Computed values

Cu2HgGeSe2Te2 (C2) / PBEsol / ΔE_f: -0.15 eV per atom
rhombohedral S2 Sb2 Se1 (R-3m) / RPA@r2SCAN / ΔE_f: -0.25 eV per atom
trigonal Al5 As1 Ga3 N7 (P3m1) / r²SCAN / ΔE_f: -1.11 eV per atom
trigonal Co1 Cu2 Ni3 (P3m1) / mBEEF (remark: doubtful: it includes the strain energy of another functional's geometry) / ΔE_f: 0.02 eV per atom
trigonal Hf1 P2 Rh2 (P-3m1) / rMS-RPBEl / ΔE_f: -0.94 eV per atom
PbZnTe2 (R-3m) / SevenNet-0 (machine-learned potential) / ΔE_f: -0.32 eV per atom
tetragonal C1 Fe2 Mn1 Sc1 (P4/mmm) / LDA (remark: doubtful) / ΔE_f: -0.29 eV per atom
trigonal Cs2 H6 Li1 Mn1 (P-3m1) / LDA / ΔE_f: -0.31 eV per atom
rhombohedral Ag2 Ca1 Li2 P2 (R-3m) / HSE06 (remark: doubtful: it includes the strain energy of another functional's geometry) / ΔE_f: -0.67 eV per atom
hexagonal Co1 S2 Ti6 (P-62m) / r²SCAN / ΔE_f: -0.86 eV per atom
rhombohedral F6 In1 Sb1 (R-3) / GAM (remark: doubtful: it relaxed to a cell whose proportions differ from the given one's by over 8%) / ΔE_f: -2.54 eV per atom
monoclinic Cu2 Hg1 S2 Se1 Si1 Te1 (Cm) / PBEsol+D3 (remark: doubtful: it includes the strain energy of another functional's geometry) / ΔE_f: -0.29 eV per atom
W2O3I2Br2 (P1) / r2SCAN+rVV10 / ΔE_f: -1.42 eV per atom
orthorhombic As2 Bi3 Ga3 In2 (Imm2) / PBEsol / ΔE_f: -0.02 eV per atom
PbZn4SSe4 (R3m) / MACE-MPA-0 (machine-learned potential) / ΔE_f: -0.43 eV per atom
ScInGaAlS6 (R3) / r²SCAN / ΔE_f: -1.13 eV per atom
triclinic Ag2 As2 Au1 K3 (P1) / vdW-DF2 (remark: doubtful: it includes the strain energy of another functional's geometry) / ΔE_f: -0.48 eV per atom
monoclinic Br1 In1 Se1 (P2_1/m) / RPA@r2SCAN / ΔE_f: -0.84 eV per atom
monoclinic Se2 Te2 Y3 (C2/m) / PET-OMat-S (machine-learned potential) / ΔE_f: -1.68 eV per atom
monoclinic C2H6Mg (P2_1/c) / PET-MAD-S 1.6+D3(BJ) (machine-learned potential) / ΔE_f: -0.06 eV per atom
rhombohedral Cd1 Mg3 O6 Pb1 (R3m) / MS-B86bl (remark: doubtful: it includes the strain energy of another functional's geometry) / ΔE_f: -1.49 eV per atom
CaFe2C2 (I4/mmm) / r²SCAN / ΔE_f: 0.00 eV per atom
Ba4PtAg (C2/m) / PET-OMat-S (machine-learned potential) / ΔE_f: -0.39 eV per atom
trigonal Mo3 S2 Se2 Te2 (P3m1) / r2SCAN+rVV10 (remark: doubtful: it includes the strain energy of another functional's geometry) / ΔE_f: -0.64 eV per atom
monoclinic Cd1 Mg4 S6 Zn1 (P2/m) / optB88-vdW (remark: doubtful: it includes the strain energy of another functional's geometry) / ΔE_f: -1.31 eV per atom
rhombohedral O1 Y5 (R-3m) / SevenNet-l3i5 (machine-learned potential) / ΔE_f: -0.73 eV per atom
orthorhombic Cu3 La4 Rh1 (Pmm2) / PBEsol / ΔE_f: -0.27 eV per atom
tetragonal Au1 Pd2 Sn1 (P4/mmm) / SCAN+rVV10 / ΔE_f: -0.34 eV per atom
orthorhombic ordered BeAg2Si0.5Ge0.5S4 (Amm2) / r²SCAN / ΔE_f: -0.55 eV per atom
trigonal C3 N3 Ta2 W4 (P3m1) / HSE06 / ΔE_f: -0.42 eV per atom
TiGeO4 (I-4) / HSE06 / ΔE_f: -2.48 eV per atom
triclinic Hf2 In4 O12 Si1 (P1) / r²SCAN / ΔE_f: -2.59 eV per atom